An O atom (bonded to 4 In; 3.27 Å from the defect) at interstitial H (charge -1; as H on metal; nearest metals Zn at 1.6 Å, Zn at 1.6 Å, In at 2.9 Å, In at 2.9 Å and In at 3.2 Å) in non-crystalline In-Zn oxide of metal composition In:Zn = 1:1 was studied in r2SCAN meta-GGA (remark: not checked against measurements; a learned potential made the glass; usually not the lowest form at this charge; includes a lasting rearrangement of the glass; without the cell's charged background, about 0.2 eV higher per unit of positive charge; with the core hole its sign may differ), where its initial-state chemical shift of the O 1s binding energy from its mean in the defect-free film equals 0.28 eV and its O 1s binding energy shift in the initial-state approximation, relative to the same atom without the defect equals -0.10 eV.